DFT results

[PBEsol] a 5-atom Ru cluster on monolayer MoTe2, lowest form found, unreacted with the surface (remark: the same calculation in r2SCAN+rVV10 missed its lab check; an atom lies within the surface; includes the cost of raising sunken adatoms to the surface; rests on an intact structure that is metastable against reacting with the surface): island binding energy per atom with respect to well-separated adatoms (> 0 if bound) = -0.10 eV, E_detach (one atom to an isolated adatom) = 0.14 eV
[RPBE] Bi5/Pt(111), lowest-energy structure found, unreacted with the surface (remark: the same calculation in r2SCAN+rVV10 missed its lab check; a larger cell may hold a lower, longer shape): island binding energy per atom with respect to well-separated adatoms (> 0 if bound) = -0.47 eV, E_detach (one atom to an isolated adatom) = -0.88 eV, cluster binding energy per atom with respect to atoms in vacuum (> 0 if bound) = 3.38 eV, fragmentation energy into adsorbed clusters of 3 and 2 atoms = -0.93 eV
[PBEsol] Zn_5 supported on hydroxylated α-Al2O3 (0001) with 15.3 bridging OH/nm², lowest-energy structure found, unreacted with the surface (remark: the same calculation in r2SCAN+rVV10 missed its lab check): island binding energy per atom with respect to well-separated adatoms (> 0 if bound) = 0.39 eV, E_detach (one atom to an isolated adatom) = 0.38 eV, excess energy per atom relative to the bulk metal = 1.05 eV, cluster binding energy per atom with respect to atoms in vacuum (> 0 if bound) = 0.53 eV, fragmentation energy into adsorbed clusters of 3 and 2 atoms = 1.25 eV
[PBEsol] Zn_2 cluster on α-cristobalite SiO2(101) with 4.9 single silanols per nm², lowest-energy structure found, unreacted with the surface (remark: the same calculation in r2SCAN+rVV10 missed its lab check): island binding energy per atom with respect to well-separated adatoms (> 0 if bound) = 0.07 eV, E_detach (one atom to an isolated adatom) = 0.14 eV, excess energy per atom relative to the bulk metal = 1.45 eV, cluster binding energy per atom with respect to atoms in vacuum (> 0 if bound) = 0.14 eV
[r2SCAN+rVV10] Mo4 cluster adsorbed on clean IrO2(110), lowest-energy structure found, unreacted with the surface (remark: this method missed its lab check; may include a change of the surface itself; rests on an intact structure that is metastable against reacting with the surface; the thin slab distorts): island binding energy per atom with respect to well-separated adatoms (> 0 if bound) = 0.32 eV, excess energy per atom relative to the bulk metal = 0.59 eV, cluster binding energy per atom with respect to atoms in vacuum (> 0 if bound) = 5.40 eV, fragmentation energy into adsorbed clusters of 2 and 2 atoms = -0.20 eV
[PBEsol] a 2-atom Mo cluster on bare InP(110), lowest form found, including any reaction with the surface (remark: the same calculation in r2SCAN+rVV10 missed its lab check; an atom lies within the surface; the lowest form lies wholly beneath the top layer; it reacts with the surface, and a lower structure may well be missing): island binding energy per atom with respect to well-separated adatoms (> 0 if bound) = 0.66 eV, excess energy per atom relative to the bulk metal = 1.34 eV
[rev-vdW-DF2] Ag_5/β-Si3N4(10-10), NH2 density 4.5 nm⁻², NH density 4.5 nm⁻², lowest-energy structure found, unreacted with the surface (remark: the same calculation in r2SCAN+rVV10 missed its lab check): island binding energy per atom with respect to well-separated adatoms (> 0 if bound) = 1.17 eV, E_detach (one atom to an isolated adatom) = 0.83 eV, excess energy per atom relative to the bulk metal = 1.06 eV, cluster binding energy per atom with respect to atoms in vacuum (> 0 if bound) = 1.71 eV, fragmentation energy into adsorbed clusters of 3 and 2 atoms = 0.47 eV
[RPBE] Bi2 cluster adsorbed on clean TaC(100), lowest-energy structure found, unreacted with the surface (remark: the same calculation in r2SCAN+rVV10 missed its lab check): island binding energy per atom with respect to well-separated adatoms (> 0 if bound) = -0.15 eV, E_detach (one atom to an isolated adatom) = -0.29 eV, cluster binding energy per atom with respect to atoms in vacuum (> 0 if bound) = 2.12 eV
[rev-vdW-DF2] Nb_2/CH3–Si(111) (one CH3 on each top-layer Si atom), lowest-energy structure found, unreacted with the surface (remark: the same calculation in r2SCAN+rVV10 missed its lab check; an atom lies within the surface; includes the cost of raising sunken adatoms to the surface; rests on an intact structure that is metastable against reacting with the surface): island binding energy per atom with respect to well-separated adatoms (> 0 if bound) = -0.49 eV, E_detach (one atom to an isolated adatom) = -0.99 eV
[PBEsol] Mo_5 cluster on the clean m-WO3(001) surface, lowest-energy structure found, unreacted with the surface (remark: the same calculation in r2SCAN+rVV10 missed its lab check; an atom lies within the surface; includes the cost of raising sunken adatoms to the surface; rests on an intact structure that is metastable against reacting with the surface): island binding energy per atom with respect to well-separated adatoms (> 0 if bound) = -0.46 eV
[PBEsol] Nb_3 on O-terminated TiN(111), O filling every site of the next N layer, lowest-energy structure found, unreacted with the surface (remark: the same calculation in r2SCAN+rVV10 missed its lab check; rests on an intact structure that is metastable against reacting with the surface; an idealized termination): island binding energy per atom with respect to well-separated adatoms (> 0 if bound) = -0.21 eV, excess energy per atom relative to the bulk metal = 1.80 eV
[PBEsol] Zn5 cluster adsorbed on clean RuO2(110), lowest-energy structure found, unreacted with the surface (remark: the same calculation in r2SCAN+rVV10 missed its lab check; the slab's magnetism may be an artefact): island binding energy per atom with respect to well-separated adatoms (> 0 if bound) = 0.45 eV, E_detach (one atom to an isolated adatom) = 0.37 eV, excess energy per atom relative to the bulk metal = -0.07 eV, cluster binding energy per atom with respect to atoms in vacuum (> 0 if bound) = 1.65 eV, fragmentation energy into adsorbed clusters of 3 and 2 atoms = -0.28 eV
[PBEsol] Fe_4/1T-PtSe2 (monolayer), lowest-energy structure found, unreacted with the surface (remark: the same calculation in r2SCAN+rVV10 missed its lab check; rests on an intact structure that is metastable against reacting with the surface): island binding energy per atom with respect to well-separated adatoms (> 0 if bound) = 0.77 eV, E_detach (one atom to an isolated adatom) = 1.37 eV, excess energy per atom relative to the bulk metal = 2.06 eV, cluster binding energy per atom with respect to atoms in vacuum (> 0 if bound) = 3.59 eV
[r2SCAN+rVV10] Ta_5 adsorbed on pristine rutile TiO2(110), lowest-energy structure found, unreacted with the surface (remark: this method missed its lab check; rests on an intact structure that is metastable against reacting with the surface; depends on the slab's thickness): island binding energy per atom with respect to well-separated adatoms (> 0 if bound) = 1.29 eV, E_detach (one atom to an isolated adatom) = 1.53 eV, excess energy per atom relative to the bulk metal = 1.51 eV, cluster binding energy per atom with respect to atoms in vacuum (> 0 if bound) = 6.79 eV, fragmentation energy into adsorbed clusters of 3 and 2 atoms = 2.47 eV
[rev-vdW-DF2] adsorbed 2-atom Ti cluster on hydroxylated monoclinic-phase HfO2(-111) carrying 2.3 terminal and 2.3 bridging OH per nm², putative global minimum, including any reaction with the surface (remark: the same calculation in r2SCAN+rVV10 missed its lab check; may include a change of the surface itself; it reacts with the surface, and a lower structure may well be missing): island binding energy per atom with respect to well-separated adatoms (> 0 if bound) = 0.98 eV
[PBEsol] Zn5 cluster adsorbed on clean ZrN(100), lowest-energy structure found, unreacted with the surface (remark: the same calculation in r2SCAN+rVV10 missed its lab check; a larger cell may hold a lower, longer shape): island binding energy per atom with respect to well-separated adatoms (> 0 if bound) = 0.36 eV, E_detach (one atom to an isolated adatom) = 0.50 eV, excess energy per atom relative to the bulk metal = 0.52 eV, cluster binding energy per atom with respect to atoms in vacuum (> 0 if bound) = 1.06 eV, fragmentation energy into adsorbed clusters of 3 and 2 atoms = 0.86 eV
[RPBE] a 6-atom Mg cluster on Ag(111), lowest form found, unreacted with the surface (remark: the same calculation in r2SCAN+rVV10 missed its lab check): island binding energy per atom with respect to well-separated adatoms (> 0 if bound) = 0.25 eV, E_detach (one atom to an isolated adatom) = 0.40 eV, excess energy per atom relative to the bulk metal = 0.19 eV, cluster binding energy per atom with respect to atoms in vacuum (> 0 if bound) = 1.15 eV, fragmentation energy into adsorbed clusters of 4 and 2 atoms = 0.66 eV, fragmentation energy into adsorbed clusters of 3 and 3 atoms = 0.51 eV
[r2SCAN+rVV10] Re_2/1T-HfS2 (monolayer), lowest-energy structure found, unreacted with the surface (remark: this method missed its lab check; rests on an intact structure that is metastable against reacting with the surface): island binding energy per atom with respect to well-separated adatoms (> 0 if bound) = -0.16 eV, E_detach (one atom to an isolated adatom) = -0.33 eV, excess energy per atom relative to the bulk metal = 4.28 eV, cluster binding energy per atom with respect to atoms in vacuum (> 0 if bound) = 3.68 eV
[RPBE] Pd2/Al(111), lowest-energy structure found, unreacted with the surface (remark: the same calculation in r2SCAN+rVV10 missed its lab check): island binding energy per atom with respect to well-separated adatoms (> 0 if bound) = 0.04 eV, E_detach (one atom to an isolated adatom) = 0.07 eV, cluster binding energy per atom with respect to atoms in vacuum (> 0 if bound) = 3.74 eV
[RPBE] a 4-atom Re cluster on Ir(111), lowest form found, unreacted with the surface (remark: the same calculation in r2SCAN+rVV10 missed its lab check): island binding energy per atom with respect to well-separated adatoms (> 0 if bound) = 0.74 eV, E_detach (one atom to an isolated adatom) = 0.96 eV, excess energy per atom relative to the bulk metal = 1.42 eV, cluster binding energy per atom with respect to atoms in vacuum (> 0 if bound) = 5.62 eV, fragmentation energy into adsorbed clusters of 2 and 2 atoms = 1.79 eV
[r2SCAN+rVV10] Al_5/ML-MoSe2 (ML = monolayer), lowest-energy structure found, unreacted with the surface (remark: this method missed its lab check): island binding energy per atom with respect to well-separated adatoms (> 0 if bound) = 0.79 eV, E_detach (one atom to an isolated adatom) = 1.06 eV, excess energy per atom relative to the bulk metal = 1.56 eV, cluster binding energy per atom with respect to atoms in vacuum (> 0 if bound) = 2.18 eV, fragmentation energy into adsorbed clusters of 3 and 2 atoms = 2.19 eV
[RPBE] Fe_3 on Mo(110)-(2×1)-O (0.5 ML, threefold hollow sites), putative global minimum, including any reaction with the surface (remark: the same calculation in r2SCAN+rVV10 missed its lab check; it reacts with the surface, and a lower structure may well be missing; its magnetic state differs between methods): island binding energy per atom with respect to well-separated adatoms (> 0 if bound) = 0.60 eV, excess energy per atom relative to the bulk metal = 0.89 eV, cluster binding energy per atom with respect to atoms in vacuum (> 0 if bound) = 3.38 eV
[RPBE] Mg_2 cluster on Ru(0001) with a 1/4 ML (2×2) O overlayer in hcp hollow sites, lowest-energy structure found, unreacted with the surface (remark: the same calculation in r2SCAN+rVV10 missed its lab check; rests on an intact structure that is metastable against reacting with the surface): island binding energy per atom with respect to well-separated adatoms (> 0 if bound) = 0.07 eV, E_detach (one atom to an isolated adatom) = 0.14 eV, excess energy per atom relative to the bulk metal = -0.47 eV, cluster binding energy per atom with respect to atoms in vacuum (> 0 if bound) = 1.80 eV
[PBEsol] Re6 cluster adsorbed on clean RuAl(110), lowest-energy structure found, unreacted with the surface (remark: the same calculation in r2SCAN+rVV10 missed its lab check): island binding energy per atom with respect to well-separated adatoms (> 0 if bound) = 0.85 eV, E_detach (one atom to an isolated adatom) = 1.46 eV, excess energy per atom relative to the bulk metal = 1.42 eV, cluster binding energy per atom with respect to atoms in vacuum (> 0 if bound) = 7.36 eV, fragmentation energy into adsorbed clusters of 4 and 2 atoms = 1.50 eV, fragmentation energy into adsorbed clusters of 3 and 3 atoms = 2.75 eV
[r2SCAN+rVV10] Ti_2/ML-WS2 (ML = monolayer), lowest-energy structure found, unreacted with the surface (remark: this method missed its lab check; the intact adatom is only metastable; rests on an intact structure that is metastable against reacting with the surface): island binding energy per atom with respect to well-separated adatoms (> 0 if bound) = 0.57 eV, E_detach (one atom to an isolated adatom) = 1.14 eV
[RPBE] a 4-atom Mg cluster on Ti(0001), lowest form found, unreacted with the surface (remark: the same calculation in r2SCAN+rVV10 missed its lab check; a larger cell may hold a lower, longer shape; the slab's magnetism may be an artefact): island binding energy per atom with respect to well-separated adatoms (> 0 if bound) = -0.01 eV, E_detach (one atom to an isolated adatom) = -0.01 eV, excess energy per atom relative to the bulk metal = -0.29 eV, cluster binding energy per atom with respect to atoms in vacuum (> 0 if bound) = 1.62 eV, fragmentation energy into adsorbed clusters of 2 and 2 atoms = 0.05 eV
[RPBE] Bi_3 on W(110)-(2×1)-O (0.5 ML, threefold hollow sites), lowest-energy structure found, unreacted with the surface (remark: the same calculation in r2SCAN+rVV10 missed its lab check): island binding energy per atom with respect to well-separated adatoms (> 0 if bound) = -0.05 eV, E_detach (one atom to an isolated adatom) = -0.09 eV, cluster binding energy per atom with respect to atoms in vacuum (> 0 if bound) = 2.28 eV
[rev-vdW-DF2] a 3-atom Al cluster on bare GaN(10-10), lowest form found, unreacted with the surface (remark: the same calculation in r2SCAN+rVV10 missed its lab check; the intact adatom is only metastable): island binding energy per atom with respect to well-separated adatoms (> 0 if bound) = 0.38 eV, E_detach (one atom to an isolated adatom) = 0.54 eV
[PBEsol] Mg_3/θ-TaN(0001)-Ta (clean surface, Ta-terminated), lowest-energy structure found, unreacted with the surface (remark: the same calculation in r2SCAN+rVV10 missed its lab check): island binding energy per atom with respect to well-separated adatoms (> 0 if bound) = -0.07 eV, E_detach (one atom to an isolated adatom) = -0.08 eV, excess energy per atom relative to the bulk metal = -0.62 eV, cluster binding energy per atom with respect to atoms in vacuum (> 0 if bound) = 2.34 eV
[HSE06+D3(BJ)//r2SCAN+rVV10] 2-atom Nb cluster on a free-standing MoS2 monolayer with 1/16 of the top-layer S atoms removed, lowest-energy structure found, unreacted with the surface (remark: the same calculation in r2SCAN+rVV10 missed its lab check; each separated part has a vacancy of its own; rests on an intact structure that is metastable against reacting with the surface; the flat form isn't level): island binding energy per atom with respect to well-separated adatoms (> 0 if bound) = -0.68 eV, E_detach (one atom to an isolated adatom) = -1.36 eV
[r2SCAN+rVV10] W4 cluster adsorbed on clean NiAl(110), lowest-energy structure found, unreacted with the surface (remark: this method missed its lab check): island binding energy per atom with respect to well-separated adatoms (> 0 if bound) = 1.77 eV, E_detach (one atom to an isolated adatom) = 2.71 eV, excess energy per atom relative to the bulk metal = 2.37 eV, cluster binding energy per atom with respect to atoms in vacuum (> 0 if bound) = 5.98 eV, fragmentation energy into adsorbed clusters of 2 and 2 atoms = 3.88 eV
[PBEsol] 2-atom Co nanocluster on the Ge(100)-(2×1) surface whose dimer atoms are each terminated by one H, putative global minimum, including any reaction with the surface (remark: the same calculation in r2SCAN+rVV10 missed its lab check; an atom lies within the surface; includes the cost of raising sunken adatoms to the surface; it reacts with the surface, and a lower structure may well be missing): island binding energy per atom with respect to well-separated adatoms (> 0 if bound) = 0.44 eV